trigonal MgRh2Zn3Si2 (No. 156), Ge_Si (site 1 of 2), 1 in 8 by BEEF-vdW -> density of states N(E) averaged over approximately E_F ± 0.4 eV 0.225 states/eV per atom